Computed values

According to EAM (force field), Zr7Ni6 (R-3m) has a volume of 16.1 Å³/atom.

According to hybrid DFT (HSE06), hexagonal TaB2 (+3% equibiaxial strain in (10-10)) has a calculated band gap of 0.00 eV. In the lab, unstrained TaB2 (P6/mmm) shows a band gap of 0 eV (metallic, no gap).